Task: estimate the r2SCAN meta-GGA result for Pd_i at the 90° Shockley partial in Si (silicon) [Fd-3m, #227] (Burgers vector 1/6⟨112⟩, line along ⟨110⟩, glide plane (111), core structure: glide set, with the double-period reconstruction, one defect per 15.4 Å of line).
Answer: distance from Pd to its nearest atom (in the bulk, charge 0) 2.46 Å, Löwdin charge of Pd (in the bulk, charge 0) 0.43 e and relaxation volume (in the bulk, charge 0) 7.8 Å³